Task: estimate the PBEsol result for RuYSi2 in P2_1/m.
Answer: mass density 5.90 g/cm³, energy relative to the most stable decomposition products 29 meV atom⁻¹ and Fermi-level density of states 0.42 per eV per atom

Task: estimate the r2SCAN result for K2PbIn2O6 in Cmcm.
Answer: mass density 5.74 g/cm³, energy relative to the most stable decomposition products -10 meV atom⁻¹ and E_coh 4.02 eV/atom